Q: What does r²SCAN give for orthorhombic Sr₃WN₄ (Pmn2₁)?
A: The bulk modulus B is 77 GPa.

Q: What does r²SCAN+rVV10 give for the (100) surface of monoclinic lithium tetrabromopalladate (Li₂PdBr₄) (C2/m) (remark: perhaps lowered by a distortion)?
A: The surface energy σ is 0.30 J/m2.

Q: What does r²SCAN give for Fe2Be (I4/mcm)?
A: The ρ is 6.55 g/cm3, the energy relative to competing phases is 57 meV atom⁻¹, the E_coh is 4.44 eV per atom and the DOS at the Fermi level is 0.50 per eV per atom.

Experimentally, GeSe (Pnma) has a formation enthalpy of -50.3 kJ/mol (298.15 K).
Task: estimate the r²SCAN+rVV10 result for alpha-germanium(II) selenide (Pnma) (nonmagnetic calculation).
Answer: formation enthalpy -0.21 eV per atom

Q: What does r²SCAN give for Ni5(PO4)4 (P-1)?
A: The highest magnetic moment on any atom is 1.78 μ_B, the magnetization is 0.00 T, the magnitude of the spin polarisation P at the Fermi energy is 0.00 % and the energy of the lowest non-ferromagnetic order relative to the ferromagnetic state is -18 meV per magnetic atom.

Q: What does r²SCAN+U give for monoclinic Ba₁₅LaCu₈O₂₄ (C2)?
A: The bulk modulus B is 90 GPa.

Q: What does a learned potential give for orthorhombic HfTi₂N₃ (Immm) (pair: Hf Ti)?
A: The lowest energy to swap two atoms with a machine-learned force field (MLFF-optimized cells, not reoptimized by DFT) is -0.01 eV and the E(lowest other ordering) − E(crystal) from an ML potential (ML-relaxed cells without DFT relaxation, smallest cells only unless clearly negative in another) is -5 meV atom⁻¹.

Measurements on Gd (hcp, P63/mmc) find a work function of 3.1 eV.
Q: What does r²SCAN give for the (011̄8) surface of Sm-type elemental gadolinium?
A: The E_vac − EF is 3.12 eV.